First-principles data

Within r²SCAN, iridium monoboride (IrB) (space group Cmcm, orthorhombic) is found to have an electric field gradient (EFG) V_zz at boron nuclei of 0.36 ×10²¹ V/m², a η_Q(B) of 0.83, a modulus of the boron nuclear quadrupole coupling e²Qq/h of 0.349 MHz and a highest ν_NQR(B) of 0.194 MHz. CrP₅O₁₅ (space group Pc, monoclinic) was studied in r2SCAN+U+rVV10, where its E_hull equals 121 meV per atom and its density equals 2.66 g cm⁻³. Within r²SCAN, Pd₂GeAs (space group Pmc2₁, orthorhombic) is found to have a modulus of rigidity of 37.5 GPa, a modulus of elasticity of 102 GPa, a negative ratio of transverse to axial strain of 0.36, a density of 8.97 g cm⁻³, a K of 124 GPa and a universal anisotropy index (5G_V/G_R + K_V/K_R − 6) of 0.83. Within r²SCAN, Sc₅Pb₃ (space group P6₃/mcm, hexagonal) is found to have an unscreened Drude ħω_p of 1.55 eV, a minimum Drude plasma frequency over polarization directions of 1.50 eV, a position of the lowest plasmon resonance of 13.94 eV, a solar absorptance of an opaque sample of 50 %, a luminous transmittance T_lum for a 10 nm thin film of 26 % and a width of the hyperbolic region of 0.00 eV. Within r²SCAN, La₂YSbO₇ (space group Imma, orthorhombic) is found to have a Pugh's ductility index (B/G) of 1.91, a longitudinal acoustic velocity of 6.54 km s⁻¹, a shear sound velocity of 3.63 km s⁻¹, an average sound velocity of 4.05 km s⁻¹, a Debye temperature θ_D of 492 K and a κ_min of 1.3 W/(m·K). NiCuZn₅ (space group P4/mmm, tetragonal) was studied in r²SCAN, where its ρλ along the worst axis equals 8.62 ×10⁻¹⁶ Ω m². Within r²SCAN, Ni₂Ge₃ (space group Pnma, orthorhombic) is found to have a modulus of rigidity of 64.8 GPa, a modulus of elasticity of 165 GPa, a negative ratio of transverse to axial strain of 0.28, a density of 7.61 g cm⁻³, a K of 118 GPa and a universal anisotropy index (5G_V/G_R + K_V/K_R − 6) of 1.2. TaPd₃Au₂ (space group Cmmm, orthorhombic) was studied in r²SCAN, where its volume equals 16.0 A^3/atom.